single-silanol-terminated (101) surface of α-cristobalite SiO₂ with a hydroxyl density of 4.9 nm⁻², etch step (*CH2)(*O)2SiF + HF(g) + HF(g) → (*CH2)(*O)SiF2 + *OH + HF(g) (HF breaking the Si-O back bond, with a second HF as the proton's relay; CH2 in place of one of the site's O neighbours), simulation cell of 1.63 nm² by HSE06-D3(BJ)//r²SCAN+rVV10 with a ωB97M-V cluster correction (remark: not checked against measurements) -> ΔE_ads of the co-adsorbed reactant pair (negative if favorable) -1.28 eV, ΔE (separated reactants → separated products) 0.17 eV, E(adsorbed products) − E(separated reactants) -0.33 eV
Si(111) with every top Si atom bearing a single H, etch step (*Si)3SiH + H2O(g) + H2O(g) → (*Si)3Si(OH) + H2(g) + H2O(g) (H2O replacing H, with a second H2O as the proton's relay), surface area of 1.15 nm² per cell by HSE06-D3(BJ)//r²SCAN+rVV10 (remark: not checked against measurements) -> pre-reaction coadsorption energy of both molecules, negative when bound -0.46 eV, ΔE_rxn (separated reactants → separated products) -0.47 eV, reaction energy to the adsorbed products, referenced to the separated reactants, excluding desorption -0.81 eV, E_des,total (both gaseous products) 0.34 eV